First-principles data

indium monoselenide, 2D slab | r2SCAN meta-GGA | lattice constant a 4.036 Å | height between the outermost atoms 5.323 Å